DFT results

Calculations on Sc₈OsCu₂ [C2/m] with r2SCAN meta-GGA yield an energy of the cheapest swap of two unlike atoms of 1.00 eV. Calculations on Mn₅Co₃ [Im3̄m] (elements: metals) with r2SCAN meta-GGA yield an energy of the cheapest swap of two unlike atoms of -0.28 eV. With r2SCAN meta-GGA, we obtain for CuZn₂GaTe₄ [I4̄2m] an energy of the cheapest swap of two unlike atoms of 0.19 eV. Calculations on Hf₂Ni [I4/mcm] with r2SCAN meta-GGA yield an energy of the cheapest swap of two unlike atoms of 2.10 eV. With r2SCAN meta-GGA, we obtain for YIrGe [Pnma] an energy of the cheapest swap of two unlike atoms of 2.48 eV. Calculations on BaCu₂SnSe₄ [Ama2] (elements: metals) with GGA-PBEsol yield an energy of the cheapest swap of two unlike atoms of 1.45 eV. Calculations on MgIn₂Se₂S₂ [R3̄m] with r2SCAN+rVV10 yield an energy of the cheapest swap of two unlike atoms of 0.06 eV. Calculations on HfMoSb4 [Cm] with r2SCAN meta-GGA yield an energy of the cheapest swap of two unlike atoms of 0.21 eV.